When Sc6C2O2N (space group C2/m) is calculated with r2SCAN, the worst-axis resistivity scaling figure of merit ρ_0 × λ is 31.8 ×10⁻¹⁶ Ω m².

When Sr8PtAu2N (space group P2/m) is calculated with r2SCAN, the worst-axis resistivity scaling figure of merit ρ_0 × λ is 49.0 ×10⁻¹⁶ Ω m².

We ran r2SCAN on MgNb2Ir2 (space group P4/mbm) and found that its worst-axis resistivity scaling figure of merit ρ_0 × λ is 18.8 ×10⁻¹⁶ Ω m².

When Ti2Pt3Ga (space group P2/m) is calculated with r2SCAN, the worst-axis resistivity scaling figure of merit ρ_0 × λ is 58.4 ×10⁻¹⁶ Ω m².

We ran r2SCAN on YCo2Ge4 (space group Pnma) and found that its worst-axis resistivity scaling figure of merit ρ_0 × λ is 108 ×10⁻¹⁶ Ω m².

When CaBi2NpO8 (space group Cmmm) is calculated with r2SCAN, the worst-axis resistivity scaling figure of merit ρ_0 × λ is 201 ×10⁻¹⁶ Ω m² and the charge-current spin polarization P_j is -35 %.

We ran r2SCAN on Cs2AgAu (space group Amm2) and found that its worst-axis resistivity scaling figure of merit ρ_0 × λ is 776 ×10⁻¹⁶ Ω m².

When Co2Ni5Cu2 (space group C2/m) is calculated with r2SCAN, the worst-axis resistivity scaling figure of merit ρ_0 × λ is 9.85 ×10⁻¹⁶ Ω m² and the charge-current spin polarization P_j is 74 %.

We ran r2SCAN on Mn4SnS8 (space group R-3m) and found that its worst-axis resistivity scaling figure of merit ρ_0 × λ is 36.3 ×10⁻¹⁶ Ω m² and its charge-current spin polarization P_j is 83 %.

We ran r2SCAN on BaPd2P2 (space group P4/mmm) and found that its worst-axis resistivity scaling figure of merit ρ_0 × λ is 37.6 ×10⁻¹⁶ Ω m².

We ran r2SCAN on LaPtAg (space group Pnma) and found that its worst-axis resistivity scaling figure of merit ρ_0 × λ is 30.3 ×10⁻¹⁶ Ω m².

When Sc6Rh5Al (space group Immm) is calculated with r2SCAN, the worst-axis resistivity scaling figure of merit ρ_0 × λ is 24.4 ×10⁻¹⁶ Ω m².

When HfPd9Sb2 (space group P4/mmm) is calculated with r2SCAN, the worst-axis resistivity scaling figure of merit ρ_0 × λ is 43.0 ×10⁻¹⁶ Ω m².

We ran r2SCAN on Sc6IrAu5 (space group Cmmm) and found that its worst-axis resistivity scaling figure of merit ρ_0 × λ is 14.7 ×10⁻¹⁶ Ω m².

When BaPd2F11 (space group I4/mcm) is calculated with r2SCAN, the worst-axis resistivity scaling figure of merit ρ_0 × λ is 283 ×10⁻¹⁶ Ω m² and the charge-current spin polarization P_j is -100 %.

When SrBi2Cu2O4Se2 (space group I4/mmm) is calculated with r2SCAN+rVV10, the worst-axis resistivity scaling figure of merit ρ_0 × λ is 254 ×10⁻¹⁶ Ω m².

We ran r2SCAN on CaInGa2 (space group P4/mmm) and found that its worst-axis resistivity scaling figure of merit ρ_0 × λ is 10.1 ×10⁻¹⁶ Ω m².

When MgNiRhO4 (space group Imma) is calculated with r2SCAN+U, the worst-axis resistivity scaling figure of merit ρ_0 × λ is 42.5 ×10⁻¹⁶ Ω m² and the charge-current spin polarization P_j is 100 %.

When AgPtAsO6 (space group P-31c) is calculated with r2SCAN, the worst-axis resistivity scaling figure of merit ρ_0 × λ is 135 ×10⁻¹⁶ Ω m².

We ran r2SCAN on CaMg3In7 (space group Cmcm) and found that its worst-axis resistivity scaling figure of merit ρ_0 × λ is 24.1 ×10⁻¹⁶ Ω m².

We ran r2SCAN on Sc4AuC2P (space group P-6m2) and found that its worst-axis resistivity scaling figure of merit ρ_0 × λ is 597 ×10⁻¹⁶ Ω m².

When Y6BiSb3Te2 (space group C2/m) is calculated with r2SCAN+rVV10, the worst-axis resistivity scaling figure of merit ρ_0 × λ is 28.0 ×10⁻¹⁶ Ω m².

When BaRhPdSi2 (space group I-4m2) is calculated with r2SCAN, the worst-axis resistivity scaling figure of merit ρ_0 × λ is 31.9 ×10⁻¹⁶ Ω m².

We ran r2SCAN on CaCoC (space group P21/c) and found that its worst-axis resistivity scaling figure of merit ρ_0 × λ is 456 ×10⁻¹⁶ Ω m².

When LaCu2Al (space group P63/mmc) is calculated with r2SCAN, the worst-axis resistivity scaling figure of merit ρ_0 × λ is 16.6 ×10⁻¹⁶ Ω m².

When BaSn5 (space group P6/mmm) is calculated with r2SCAN, the worst-axis resistivity scaling figure of merit ρ_0 × λ is 38.3 ×10⁻¹⁶ Ω m².

We ran r2SCAN on ordered Mg0.5Zn0.5Au (space group I-4m2) and found that its worst-axis resistivity scaling figure of merit ρ_0 × λ is 17.6 ×10⁻¹⁶ Ω m².

When CaPtN (space group P42/mmc) is calculated with r2SCAN, the worst-axis resistivity scaling figure of merit ρ_0 × λ is 330 ×10⁻¹⁶ Ω m².

When ZrTaS4 (space group P2/m) is calculated with r2SCAN+rVV10, the worst-axis resistivity scaling figure of merit ρ_0 × λ is 206 ×10⁻¹⁶ Ω m².

When MgNb5O8 (space group P4/m) is calculated with r2SCAN, the worst-axis resistivity scaling figure of merit ρ_0 × λ is 42.1 ×10⁻¹⁶ Ω m².

We ran r2SCAN+rVV10 on In4SbSe3 (space group I4/mmm) and found that its worst-axis resistivity scaling figure of merit ρ_0 × λ is 18.8 ×10⁻¹⁶ Ω m².

When ZrTi2Co3 (space group P4/mmm) is calculated with r2SCAN, the worst-axis resistivity scaling figure of merit ρ_0 × λ is 20.8 ×10⁻¹⁶ Ω m² and the charge-current spin polarization P_j is 50 %.